Computed values

PET-OMat-S (machine-learned potential) predicts that Zr2TaTe6 in C2/m (remark: doubtful: it includes the strain energy of another functional's geometry) has an energy of formation of -0.7 eV per atom.
vdW-DF-cx gives InCdLiTe2Se in P1 (P1 chemical order, 56% hetero-pairs) (remark: doubtful: it includes the strain energy of another functional's geometry) an energy of formation of -0.6 eV per atom.
LDA gives BaReF6 (barium rhenium fluoride) in R-3 (remark: doubtful: it includes the strain energy of another functional's geometry) an energy of formation of -2.9 eV per atom.
PBEsol predicts that Pd4Hf8As3P in Cm has an energy of formation of -0.9 eV per atom.
PET-OMat-S (machine-learned potential) predicts that intermetallic CdTaNi2 in P4/mmm has an energy of formation of -0.1 eV per atom.
rev-vdW-DF2 gives MnS6F2 in C2/m an energy of formation of -0.7 eV per atom.
PBEsol gives Fe7Ni in Fm-3m (remark: not the ground state; doubtful) an energy of formation of 0.1 eV per atom.
WC predicts that Ca2MnN3 in P-1 (remark: doubtful: it includes the strain energy of another functional's geometry) has an energy of formation of -1.2 eV per atom.